{"compound": "hexagonal Ru", "space_group": "#194", "system": "[1-210] step (for a miscut toward (10-10)) on the (10-11) surface, one-layer step derived from non-reconstructed vicinal (30-32), 13.4 Å terraces capped by a narrowly spaced plane pair, second most energetically favorable edge termination at the PBEsol level, its lowest-coordination site being Ru with 6 nearest neighbors, mean value for Ru atoms having 9 neighbors inside a 3.15 Å radius", "method": "DFT-PBEsol", "outward displacement from the bulk site (normal to the vicinal surface) [Å]": -0.06, "mean change in its bond lengths from the bulk [%]": -1.1, "centre of its occupied d states (relative to the Fermi level) [eV]": -2.78}
{"compound": "Al3Sc", "space_group": "Pm-3m", "system": "(100) surface, L12 structure, 16.3 Å slab, relaxed in the 1×1 cell, cut between atomic planes 2.04 Å apart, with Al and Sc outermost on one side and Al on the other, on the side cut with Al and Sc outermost, for the Al atom 2.05 Å below the outermost atom", "method": "DFT-r2SCAN", "outward displacement from the bulk site [Å]": 0.04, "lateral displacement from the bulk site [Å]": 0.00, "Bader charge [e]": -0.41, "shortest Al-Al distance [Å]": 2.809}
{"compound": "hexagonal Be(01-12) surface", "space_group": "#194", "system": "15.8 Å thick slab, relaxed (1×1) surface cell, cleaved between planes 0.44 Å apart, topmost Be atom", "method": "DFT-r2SCAN", "outward displacement from the bulk site [Å]": -0.07, "lateral displacement from the bulk site [Å]": 0.05, "shortest Be-Be distance [Å]": 2.129}
{"compound": "cubic AlNi(310) surface", "space_group": "#221", "system": "slab thickness 15.4 Å, 1×1 surface unit cell, geometry optimized, interplanar distance at the cut 0.90 Å, mixed Ni/Al termination on both faces, uppermost Al atom", "method": "DFT-r2SCAN", "remark": "r2SCAN probably overstates the clean faces' magnetism", "outward displacement from the bulk site [Å]": -0.06, "lateral displacement from the bulk site [Å]": 0.11, "Bader charge [e]": 1.22, "shortest Al-Ni distance [Å]": 2.388}
{"compound": "cubic Cu", "space_group": "#225", "system": "step edge parallel to [010] between (100) terraces, vicinal (501), 8.9 Å terraces, step height 1 ML, no reconstruction, Cu site with CN = 9 for r_cut = 3.03 Å", "method": "DFT-PBEsol", "outward displacement from the bulk site (normal to the vicinal surface) [Å]": 0.03, "mean change in its bond lengths from the bulk [%]": -0.3, "centre of its occupied d states (relative to the Fermi level) [eV]": -2.54}
{"compound": "cubic Mo", "space_group": "#229", "system": "kink in the [001]-oriented step on the (110) surface, stepped and kinked (14 7 -1) surface, not reconstructed, inter-kink distance = 10.9 Å, terrace width = 6.6 Å, at the Mo site coordinated by 12 atoms within 3.25 Å", "method": "DFT-PBEsol", "outward displacement from the bulk site (normal to the vicinal surface) [Å]": 0.02, "mean change in its bond lengths from the bulk [%]": -0.5, "centre of its occupied d states (relative to the Fermi level) [eV]": -2.54}
{"compound": "cubic AlRu", "space_group": "#221", "system": "ledge along [010] on the (100) surface terminated by the Al layer, unreconstructed, one layer high, from the vicinal (501) surface with terraces 14.9 Å wide, second lowest-energy edge termination in PBEsol at midway chemical potentials, whose least coordinated atom is Al with 8 neighbours, with 0.5 fewer Al atoms per period than the crystal and its terraces would have, for the Ru atom with 10 neighbours within 3.09 Å", "method": "DFT-PBEsol", "outward displacement from the bulk site (normal to the vicinal surface) [Å]": -0.04, "mean change in its bond lengths from the bulk [%]": -1.5, "centre of its occupied d states (relative to the Fermi level) [eV]": -1.96}
{"compound": "cubic Ir(211) surface", "space_group": "#225", "system": "slab thickness 15.7 Å, relaxed 1×1 surface cell, interlayer spacing at the cut 0.78 Å, Ir at a depth of 0.72 Å from the outermost atom", "method": "DFT-r2SCAN", "outward displacement from the bulk site [Å]": -0.08, "lateral displacement from the bulk site [Å]": 0.01, "Bader charge [e]": -0.01, "shortest Ir-Ir distance [Å]": 2.629}
{"compound": "cubic CTa(110) surface", "space_group": "#225", "system": "C site 1.56 Å under the highest surface atom, optimized 1×1 slab, 15.8 Å thick, cut between layers with spacing d = 1.58 Å, Ta + C termination at both top and bottom", "method": "DFT-r2SCAN", "remark": "may depend on the slab's thickness; r2SCAN probably overstates the clean faces' magnetism", "outward displacement from the bulk site [Å]": 0.03, "lateral displacement from the bulk site [Å]": 0.00, "Bader charge [e]": -1.94, "shortest C-Ta distance [Å]": 2.09}
{"compound": "cubic CNb(110) surface", "space_group": "#225", "system": "15.8 Å thick slab, relaxed (1×1) surface cell, cleaved between planes 1.58 Å apart, both surfaces terminated by Nb and C, Nb atom 1.47 Å below the topmost atom", "method": "DFT-r2SCAN", "remark": "may depend on the slab's thickness; r2SCAN probably overstates the clean faces' magnetism", "outward displacement from the bulk site [Å]": 0.10, "lateral displacement from the bulk site [Å]": 0.00, "Bader charge [e]": 1.82, "shortest Nb-C distance [Å]": 2.16}
{"compound": "MoSi₂", "system": "step edge parallel to [1-11] between (110) terraces, C11b structure, unreconstructed, one layer high, from the vicinal (3 2 -1) surface with terraces 9.8 Å wide, lowest-energy edge termination in PBEsol at midway chemical potentials, whose least coordinated atom is Si with 5 neighbours, stoichiometric, for the Mo atom with 9 neighbours within 3.13 Å", "method": "DFT-PBEsol", "outward displacement from the bulk site (normal to the vicinal surface) [Å]": -0.01, "mean change in its bond lengths from the bulk [%]": -0.3, "centre of its occupied d states (relative to the Fermi level) [eV]": -2.61}
{"compound": "Si₂W", "system": "step edge parallel to [3-31] between (110) terraces, C11b structure, unreconstructed, one layer high, from the vicinal (2 1 -3) surface with terraces 3.4 Å wide, for the W atom with 6 neighbours within 3.13 Å", "method": "DFT-PBEsol", "outward displacement from the bulk site (normal to the vicinal surface) [Å]": -0.15, "mean change in its bond lengths from the bulk [%]": -3.7, "centre of its occupied d states (relative to the Fermi level) [eV]": -2.29}
{"compound": "orthorhombic Si₂Ti(110) surface", "space_group": "#70", "system": "C54-type with b < a < c, relaxed 1×1 slab of thickness 16.5 Å, cleaved between layers 0.72 Å apart, Si termination on both faces, Ti site at a depth of 0.74 Å from the outermost atom", "method": "DFT-r2SCAN", "remark": "r2SCAN probably overstates the clean faces' magnetism", "outward displacement from the bulk site [Å]": 0.00, "lateral displacement from the bulk site [Å]": 0.10, "Bader charge [e]": 1.22, "shortest Ti-Si distance [Å]": 2.505}
{"compound": "W", "space_group": "Im-3m", "system": "step along [001] on the (110) surface, unreconstructed, one layer high, from the vicinal (310) surface with terraces 4.5 Å wide, for the W atom with 11 neighbours within 3.28 Å", "method": "DFT-PBEsol", "outward displacement from the bulk site (normal to the vicinal surface) [Å]": 0.00, "mean change in its bond lengths from the bulk [%]": -0.8, "centre of its occupied d states (relative to the Fermi level) [eV]": -2.61}
{"compound": "cubic NTi", "space_group": "#225", "system": "close-packed A-type step (square microfacet) on the N-terminated (111) surface, 1 ML step without reconstruction, from vicinal (223) (w_terrace = 12.0 Å), 2nd most stable step-edge termination at mid-range μ in PBEsol, CN_min = 3 (Ti), ΔN_N = −1.3 per period referenced to bulk and terraces, at the 3-coordinate Ti site, neighbour cutoff 2.53 Å", "method": "DFT-PBEsol", "outward displacement from the bulk site (normal to the vicinal surface) [Å]": -0.26, "mean change in its bond lengths from the bulk [%]": -7.4, "centre of its occupied d states (relative to the Fermi level) [eV]": -3.00}
{"compound": "Si3N4", "space_group": "P63/m", "system": "(10-11) surface, β-Si3N4-type structure, 15.9 Å slab, relaxed in the 1×1 cell, cut between atomic planes 0.26 Å apart, with N outermost on both sides, for the outermost N atom", "method": "DFT-r2SCAN", "remark": "may depend on the slab's thickness", "outward displacement from the bulk site [Å]": 0.00, "lateral displacement from the bulk site [Å]": 0.27, "Bader charge [e]": -2.17, "shortest N-Si distance [Å]": 1.605}